First-principles data

formula, symmetry, system, method, remark, "b(⁹¹Zr) (axial hf coupling, A∥ = a + 2b) [MHz]"
monoclinic ZrO2, #14, "(Nb(Zr) + V(O)) complex, charge -1, spin 1, on the O site with 4 Zr at a mean 2.21 Å, about C1 symmetry, nucleus: Zr with 6 O at 2.08 to 2.20 Å, 3.31 Å from the atom with the most spin", HSE06, hardly checked against measurements for such a metal; the isotropic part lacks core polarization, 1.46
HfZrO4, #7, "(F(O) + Y(Hf)) complex, polar orthorhombic phase, Hf and Zr in alternate (001) planes, charge +1, spin 1/2, on the O site with 2 Hf and 1 Zr at a mean 2.11 Å, about C1 symmetry, nucleus: Zr with 7 O at 2.09 to 2.26 Å, 2.12 Å from the atom with the most spin", HSE06, "a lower, rearranged state exists; the isotropic part lacks core polarization", 0.37